With LDA on r2SCAN+rVV10 geometries, we obtain for a shorted capacitor of polar (Pca21) Hf0.5Zr0.5O2 (001) between Ti-ended TiN(111) electrodes (8 cation planes thick, ordered alloy, rock-salt TiN strained to fit the film, single domain, polarization counted from cubic fluorite, with Al in place of all the outermost cations and 1/2 O removed for each outermost cation at its top interface, polarized away from the top interface) (remark: not checked against measurements; the film became distorted at an interface; the reference film became distorted at an interface) a change in conduction band offset at the top electrode relative to the stoichiometric interface of 0.54 eV.

With r2SCAN+rVV10, we obtain for the short-circuited Ru(0001)/Pca2_1-HfO2(111)/Ru(0001) heterostructure (6 cation planes thick, hcp Ru strained to fit the film, abrupt single-domain model, polarization counted from cubic fluorite, with 1/2 N added for each outermost cation at its top interface, polarized away from the top interface) (remark: not checked against measurements) a change in conduction band offset at the top electrode relative to the stoichiometric interface of 0.37 eV.

Calculations on an MFM capacitor at V = 0 (film: Pca21 Hf0.5Zr0.5O2 (001), both electrodes: TaN (111) with Ta termination) (abrupt-interface monodomain model, ordered alloy 8 cation planes thick, TaN (rock salt) epitaxially strained to the film, P vs. cubic fluorite, added H coverage of 1/2 per outermost cation at the upper interface, P toward the lower interface) with PBEsol on r2SCAN+rVV10 geometries (remark: not checked against measurements; an electrode reconstructed in the reference capacitor) yield a change in conduction band offset at the top electrode relative to the stoichiometric interface of -0.08 eV.